Simulation summary

When a self-trapped hole (STH) in GaAl2As3 (Cc, No. 9) is calculated with r2SCAN (remark: no self-trapped carrier was found), the trapping energy is 0.00 eV. When CsCl-type TaW(111) (W termination above Ta and, on the other side, Ta termination above W) is calculated with r2SCAN, the mean surface energy is 3.53 J/m² and the mean tensile surface stress averaged over directions is 1.5 N/m. When a tungsten monovacancy neighboring a tungsten monovacancy in 2H-tungsten diselenide is calculated with HSE06 (remark: the host may rearrange around v_W–v_W(-1)), the binding energy (positive if they attract) (Fermi level at mid-gap) is 2.20 eV. We ran RPA+ on r2SCAN's orbitals on migration of the silver interstitial in ordered zinc-blende InGaAs2 (q=+1) and found that its migration barrier (in all three dimensions) is 0.35 eV.